First-principles data

formula	case	functional	remark	result
Si dangling bond (three O back bonds) near the SiO2/Si(001) interface (model 2)	2.6 Å into the amorphous SiO2 from interface 1, total charge 0, reaction: among the atoms of Si• + HCl, a step that breaks H-Cl and Si-H and forms Si-H and Si-Cl	RPBE	one path at one site in one model; not checked against measurements	relative energy of the initial state (zero: separated neutral dangling bond and HCl gas molecule) 0.02 eV; final-state energy relative to the isolated neutral dangling bond and gas-phase HCl 0.99 eV; reaction energy for infinitely separated reactants and products 0.81 eV
Si dangling bond backed by two C and one N near the nitrided SiO2/4H-SiC(11-20) interface	0.6 Å into the 4H-SiC from interface 1, total charge 0, reaction: Si• + HCl → Si-Cl + H	r²SCAN+rVV10	one path at one site in one model; the start is hardly a minimum; the reactants have a lower arrangement; not checked against measurements	relative energy of the initial state (zero: separated neutral dangling bond and HCl gas molecule) 0.45 eV